{"formula": "the gas-phase reaction Ba(OEt)2 → Ba(OEt) + OEt", "xc": "a collision-limit estimate on ωB97M-V//PBE0-D3(BJ)", "remark": "not checked against measurements", "upper bound on log10(k∞/s⁻¹) at 200 °C": -24.4, "upper bound on log10(k∞/s⁻¹) at 300 °C": -16.8, "upper bound on log10(k∞/s⁻¹) at 400 °C": -11.5}
{"formula": "H/Si0.5Ge0.5(100)-(2×1) with two H per dimer (one on each atom)", "case": "band of the Ge-H stretch of GeH bonded to three Si (one mode per cell) at the reacting site before the step Si-H* + MoO2Cl2 → Si-MoO2Cl* + HCl, lateral cell size 1.2 nm²", "xc": "GGA-PBEsol", "remark": "not checked against measurements; one random arrangement of the alloy; rough, from few k-points", "in-plane infrared intensity Ix + Iy per cell [km/mol]": 32}
{"formula": "single gas-phase pair of neutral Co and Cu atoms", "case": "classical trajectories on the repulsive branch of the lowest potential curve found, at the stated c.m. energy", "xc": "scalar-relativistic CCSD(T)", "remark": "not checked against measurements; less sure, as one determinant describes the pair poorly", "momentum-transfer cross section at 100 eV [Å²]": 3.32, "momentum-transfer cross section at 300 eV [Å²]": 2.06, "momentum-transfer cross section at 1000 eV [Å²]": 1.08, "momentum-transfer cross section at 3000 eV [Å²]": 0.573}
{"formula": "amorphous In-Ga-Zn oxide (In:Ga:Zn = 3:2:1)", "case": "12 non-hydroxyl O atoms (those within 4 Å of the defect) at interstitial H (charge +1; as a hydroxyl; nearest metals Ga at 2.4 Å, In at 2.6 Å, Zn at 2.6 Å, Ga at 2.8 Å and In at 3.1 Å)", "xc": "r²SCAN", "remark": "not checked against measurements; a learned potential made the glass; without the cell's charged background, about 0.2 eV higher per unit of positive charge", "average initial-state O 1s core-level binding energy shift relative to the same atoms in the defect-free structure [eV]": 0.13}
{"formula": "bare C54-TiSi2(001) versus amorphous SiO2 with 4.1 OH per nm²", "case": "initial uptake of tricarbonyl(trimethylenemethane)ruthenium after the inhibitor butylphosphonic acid (100 Pa; a full layer wherever it stays), precursor at 10 Pa", "xc": "transition-state theory on optB88-vdW//r2SCAN+rVV10 (no better than guessing on published processes)", "remark": "r2SCAN+rVV10 missed its lab check on sticking probabilities; first steps on ideal surfaces, not a film's selectivity; one patch of a glass that a learned potential made; the reference surface relaxed to a lower form; the slab has a lower form; this approach missed its lab check on selectivity; uptake on SiO2 may be too high; uptake on TiSi2(001) may be too low", "log₁₀ of the uptake-rate ratio of TiSi2(001) to SiO2 at 150 °C": -4.3, "log₁₀ of the uptake-rate ratio of TiSi2(001) to SiO2 at 250 °C": -3.6}
{"formula": "a 5-atom Au cluster on Pt(111)", "case": "lowest heaped or upright form", "xc": "r2SCAN+rVV10", "remark": "the program warned about an electronic state", "minimum Au–Au distance within the cluster [Å]": 2.72, "d_min to surface Pt [Å]": 2.67, "net Bader charge of the cluster [e]": 0.04, "Hirshfeld-partitioned net spin moment on the supported cluster [μB]": 0.0, "cluster–substrate binding energy excluding the relaxation of the detached cluster (positive = bound) [eV]": 9.56}
{"formula": "orthorhombic ZrSi2", "sg": "Cmcm", "case": "exactly stoichiometric", "xc": "RPBE + transition-state theory with r2SCAN vibrations", "remark": "the same calculation in r2SCAN missed its lab check on diffusion in compounds; a lower path may exist", "Arrhenius activation energy of the c-axis mass-transport diffusion coefficient of Si (not the tracer coefficient) at 300 °C [eV]": 1.35, "base-10 logarithm of the net-transport diffusion coefficient of silicon along [001], as distinct from its tracer value, in cm²/s at 100 °C": -20.6, "base-10 logarithm of the net-transport diffusion coefficient of silicon along [001], as distinct from its tracer value, in cm²/s at 300 °C": -14.2, "base-10 logarithm of the net-transport diffusion coefficient of silicon along [001], as distinct from its tracer value, in cm²/s at 400 °C": -12.5}
{"formula": "the aqueous cleavage of the Ge-O bond of Ge(OH)3-OGeH3 (a cluster model of GeO2) by acid hydrolysis with H3O⁺", "case": "3 further explicit waters, etchant at 1 mol/L, associative path", "xc": "ωB97M-V/SMD//B3LYP-D4", "remark": "this method missed its lab check; probably too high, as the hydronium must stay beside the bond", "ΔG‡ component at 25 °C from the electronic energy in vacuum [kJ mol⁻¹]": -20.7, "contribution of implicit solvation to the free energy of activation at 25 °C [kJ mol⁻¹]": 0.4, "ZPE correction to the activation free energy at 25 °C [kJ mol⁻¹]": 9.6, "thermal contribution to the activation enthalpy (excluding zero-point energy) at 25 °C [kJ mol⁻¹]": -7.4, "-TΔS term in the Gibbs free energy barrier at 25 °C [kJ mol⁻¹]": 72.1}
{"formula": "NH2O⁻-induced Si–Si cleavage of Si(SiH3)2(OH)-SiH3 in water (cluster model for Si)", "case": "3 added explicit waters, c(etchant) = 1 mol/L, along the associative path", "xc": "ωB97M-V/SMD//B3LYP-D4", "remark": "this method missed its lab check", "free energy of the pre-reaction complex with respect to the isolated reactants at 25 °C [kJ mol⁻¹]": -23.0, "relative Gibbs energy of TS1 (Si-O bond forming and H transfer, 25 °C, separated reactants taken as zero) [kJ mol⁻¹]": 11.0, "relative Gibbs energy of intermediate 1 (adduct, 25 °C, separated reactants = 0) [kJ mol⁻¹]": -8.8, "free energy of the Si–Si cleavage transition state TS2 at 25 °C relative to the reactants at infinite separation [kJ mol⁻¹]": 13.3, "ΔG(separated reactants → Int2) at 25 °C, with the bond cleaved and a new substituent on the central atom [kJ mol⁻¹]": -0.4, "ΔG‡ for H transfer via TS3 measured from the separated reactants at 25 °C [kJ mol⁻¹]": 2.7}
{"formula": "amorphous In-Ga-Zn oxide (In:Ga:Zn = 1:3:2)", "case": "O atom (bonded to 2 In and 1 Ga at 1.80 to 2.20 Å), defect-free, quenched sample 5", "xc": "r²SCAN", "remark": "such values missed their lab check; a learned potential made the glass", "oxygen-17 quadrupolar coupling C_Q [MHz]": 4.29, "quadrupole asymmetry parameter η": 0.29}
{"formula": "proton dissociation step [Cd(C3H4N2)(H2O)5]^2+ <=> [Cd(C3H3N2)(H2O)5]^+ + H^+ in water", "case": "ligand, in any protonation state: pyrazole", "xc": "r2SCAN-D4/SMD//B3LYP-D4 with no outer waters and a literature proton hydration energy", "remark": "the same calculation in ωB97M-V/SMD missed its lab check; the method's mean absolute error on like measurements is 4.0 log units", "−log Ka at 25 °C": 8.8}
{"formula": "one Ne atom on free-standing graphene with a six-atom hole (one ring)", "case": "noncovalently adsorbed", "xc": "rev-vdW-DF2 on r2SCAN+rVV10 geometries", "size of the largest atomic moment that opposes the main one (in its PAW sphere) [μB]": 0.52, "size of the largest atomic moment (in its PAW sphere) [μB]": 0.52}
{"formula": "adsorbed SiH2Cl2 on Si-terminated NbSi2(10-12)", "xc": "detailed balance with unit sticking on optB88-vdW//rev-vdW-DF2", "remark": "the same calculation in rev-vdW-DF2 missed its lab check on binding energies; some starts fell apart, so it may be short-lived", "log₁₀ of the desorption rate coefficient in s⁻¹ at 200 °C": 8.7, "log₁₀ of the desorption rate coefficient in s⁻¹ at 300 °C": 10.1, "log₁₀ of the desorption rate coefficient in s⁻¹ at 400 °C": 11.0}
{"formula": "clean monoclinic ZrO2(-111) surface", "case": "C atom (bonded to O and 2 C, and to O of the surface) of intact adsorbed hexafluoroacetylacetone (enol), surface coverage 0.75 nm⁻²", "xc": "r2SCAN+rVV10", "remark": "at best metastable, as a reacted form is lower", "C–O bond length [Å]": 1.44, "lower end of the C–C bond-length range [Å]": 1.50, "maximum C–C bond length [Å]": 1.55, "bond length between adsorbate C and surface O [Å]": 1.39, "height relative to the topmost heavy atom of the surface before adsorption [Å]": 1.4}
{"formula": "gaseous HCN", "case": "partial pressure 10 Pa in 100 Pa of N2", "xc": "unimolecular rate theory on ωB97M(2)//PBE0-D3(BJ)", "remark": "the same calculation in ωB97M-V missed its lab check on main-group rates", "log10 of the upper limit to the total single-step unimolecular decomposition rate in s⁻¹ at 100 °C": -64.5, "log10 of the upper limit to the total single-step unimolecular decomposition rate in s⁻¹ at 200 °C": -48.8, "log10 of the upper limit to the total single-step unimolecular decomposition rate in s⁻¹ at 300 °C": -38.5, "log10 of the upper limit to the total single-step unimolecular decomposition rate in s⁻¹ at 400 °C": -31.3}
{"formula": "alpha-quartz SiO2", "case": "defect pair of fluorine at the oxygen position and fluorine at the oxygen position, charge -1, spin 1/2, about C1 symmetry, nucleus: O with 2 Si at 1.60 to 1.61 Å, 3.31 Å from the atom with the most spin", "xc": "r2SCAN on HSE06 geometries", "remark": "this charge is never the stable one; in a test radical the isotropic part was over 25% off the all-electron value", "isotropic hyperfine parameter a for ¹⁷O [MHz]": -27.9, "b(¹⁷O) in A∥ = a + 2b [MHz]": -2.27}
{"formula": "HNMe2 adsorbed on fluorinated α-Al2O3(0001), with 15.3 bridging F per nm²", "case": "intact molecule, surface coverage 0.73 nm^-2", "xc": "HSE06-D3//r2SCAN+rVV10", "remark": "not checked against measurements", "electronic adsorption energy ΔE_ads, exothermic negative [eV]": -0.30}
{"formula": "hydrogen-terminated Si(001)-2×1 surface with SB steps in the non-rebonded configuration", "case": "reaction Si3H8(g) + H* → SiH3* + Si2H6(g) (exchange with a surface group; the molecule's Si atom gives one of its own H atoms to the leaving group, and takes the surface's) at a surface Si atom at a step's edge, 4.73 nm² slab cell", "xc": "ωB97M-V//r2SCAN+rVV10", "remark": "not checked against measurements", "activation barrier from the adsorbed state [eV]": 1.67, "ETS relative to separated reactants [eV]": 1.18, "Ea,rev (from adsorbed products) [eV]": 1.67, "overall kinetic barrier for reaction and desorption (largest cumulative climb between any state and a later one) [eV]": 1.74}
{"formula": "five-coordinate site of α-AlF3(01-12)", "case": "ligand transfer F* + SiCl2(CH3)2 → Cl* + SiFCl(CH3)2, which hands Cl to a top Al atom (originally bonded to 5 F), lateral cell area of 1.92 nm²", "xc": "r2SCAN+rVV10", "ΔZPE of activation from the adsorbed state [eV]": 0.01, "ZPE correction to the transition-state energy (vs. separated reactants) [eV]": 0.03, "change in zero-point energy on adsorption, before reaction [eV]": 0.02}
{"formula": "TaCl4* + NH3* formation from Ta(NH3)Cl4* on the (10-11) plane of ε-TaN with a terminating N layer", "xc": "harmonic transition-state theory on r2SCAN+rVV10//rev-vdW-DF2", "remark": "the same calculation in rev-vdW-DF2 missed its lab check on barriers", "log10(kf/s⁻¹) at 200 °C": 2.2, "log10(kf/s⁻¹) at 300 °C": 4.2, "log10(kf/s⁻¹) at 400 °C": 5.6, "300 °C reverse rate constant per site at unit coverages, log10(k/s⁻¹)": -4.8}
{"formula": "amorphous indium gallium zinc oxide (In:Ga:Zn = 5:1:6 in atomic ratio) with interstitial hydrogen", "case": "total charge -1, r(H–Zn)₁ = 1.67 Å, r(H–Zn)₂ = 1.77 Å, r(H···O) = 2.50 Å to the nearest O", "xc": "r²SCAN", "remark": "a learned potential made the glass; this method's wavenumbers just missed their lab check", "highest-frequency H vibrational mode (harmonic) [1/cm]": 1448, "Bader net charge on hydrogen [e]": -0.45}
{"formula": "the reaction CH3C(CH2)N* + O* → CH3C(CH)N* + OH* on Ni(111)", "xc": "r2SCAN+rVV10//rev-vdW-DF2", "remark": "the same calculation in rev-vdW-DF2 missed its lab check", "E_act vs. separately adsorbed reactants [eV]": 1.01}
{"formula": "the aqueous conversion of [MoO3F2(H2O)]²⁻ (distorted octahedral, singlet) to [MoO2F2(OH)2]²⁻ (octahedral, singlet)", "case": "balanced by liquid water", "xc": "PBE0-D3(BJ)/SMD//B3LYP-D4 with no outer waters", "remark": "not checked against measurements", "standard ΔG at 25 °C [kJ mol⁻¹]": 8.7}
{"formula": "interstitial B segregated to the (114)[1-10] STGB of C11b-structured MoSi2", "case": "one impurity atom per 0.81 nm²", "xc": "r²SCAN", "remark": "not checked against measurements", "segregation energy at the most stable site, relative to an interstitial site in bulk MoSi2 (negative = favourable) [eV]": -1.75}
{"formula": "initially bare NiAl(110), after adsorbing 13.0 Cl per nm²", "case": "reaction Cl(g) → Cl(surface), 0.92 nm² cell", "xc": "r2SCAN+rVV10", "remark": "this method missed its lab check; a rebuilt layer, which a real surface needn't reach", "ΔEr averaged over coverage from 0 to this value [eV]": -3.37}
{"formula": "the aqueous cleavage of the Ge-Ge bond of GeH2(GeH3)-GeH3 (a cluster model of germanium) by water (helped by F⁻)", "case": "3 further explicit waters, etchant at 1 mol/L, direct path with no adduct", "xc": "ωB97M-V/SMD//B3LYP-D4", "remark": "this method missed its lab check; ωB97M-V's barriers for Ge and SiGe are far above those from measured etch rates", "ΔG‡ component at 25 °C from the electronic energy in vacuum [kJ mol⁻¹]": 74.7, "contribution of implicit solvation to the free energy of activation at 25 °C [kJ mol⁻¹]": 34.7, "ZPE correction to the activation free energy at 25 °C [kJ mol⁻¹]": -11.0, "thermal contribution to the activation enthalpy (excluding zero-point energy) at 25 °C [kJ mol⁻¹]": 0.2, "-TΔS term in the Gibbs free energy barrier at 25 °C [kJ mol⁻¹]": 52.4}
{"formula": "Au_4 cluster on graphene", "case": "unreacted adsorbed state", "xc": "rev-vdW-DF2", "remark": "the same calculation in r2SCAN+rVV10 missed its lab check", "energy of the heaped or upright form less the flat-lying form [eV]": -0.47}
{"formula": "gas-phase dissociation SbMe3⁺ → SbMe2 + CH3⁺", "xc": "ωB97M-V//ωB97X-D3(BJ)", "remark": "not checked against measurements", "ΔE of dissociation at 0 K [eV]": 4.38}
{"formula": "α-GaN", "case": "mercury at the gallium position", "xc": "r2SCAN with HSE06 band edges", "remark": "this method missed its lab check on levels", "ZPL energy for electron capture by the 0 charge state [eV]": 2.28, "dFC (electron capture, initial charge state 0) [eV]": 0.32, "avg. phonon energy (e⁻ capture at q = 0) [meV]": 60, "lower bound on the Huang–Rhys factor S for electron capture in charge state 0": 5.3, "classical energy barrier to non-radiative electron capture by the defect in charge state 0 [eV]": 3.05, "free-to-bound emission linewidth at room temperature (electron capture in charge state 0) [eV]": 0.36}
{"formula": "amorphous In-Zn oxide (In:Zn = 1:5)", "case": "Zn atom (bonded to 4 O at 1.89 to 1.98 Å), defect-free, quenched sample 1", "xc": "LAK on r2SCAN geometries", "remark": "such values missed their lab check; a learned potential made the glass", "⁶⁷Zn quadrupole coupling C_Q (eQV_zz/h) [MHz]": -13.2}
{"formula": "non-crystalline In–Ga–Zn oxide with [In]:[Ga]:[Zn] = 2:1:2", "case": "Ga atom (neighbours O at 1.84, 1.91, 2.07 and 2.15 Å; H at 1.68 Å; nearest metal Zn at 2.94 Å; 1.68 Å from the defect) at an O vacancy holding one H (charge -1; as H on metal; the missing O was bonded to 1 In, 1 Ga and 1 Zn; nearest metals Ga at 1.9 Å, Zn at 1.9 Å, In at 2.2 Å, In at 3.5 Å and Ga at 3.5 Å)", "xc": "r²SCAN", "remark": "such values missed their lab check; a learned potential made the glass; it may ionize in a larger cell; metals trap two of the electrons, and in HSE06 such forms are almost never as stable as charge +1", "gallium-71 quadrupolar coupling C_Q [MHz]": -17.5, "quadrupole asymmetry parameter η": 0.77}
{"formula": "amorphous WO3 with 4.1 OH per nm² (a model of tungsten's native oxide), carrying the product of O-H* + MoO2Cl2 → O-MoO2Cl* + HCl", "case": "reaction MoO2Cl* + H2 → MoHOCl(OH)*, supercell area 1.46 nm², p_gas = 10 Pa", "xc": "transition-state theory on optB88-vdW//r2SCAN+rVV10", "remark": "not checked against measurements; one patch of a glass that a learned potential made; the precursor's own reaction is doubtful; with estimated vibrations", "log10 of the first-order rate constant for reaction of the adsorbed species, in s⁻¹, at 250 °C": -8.0}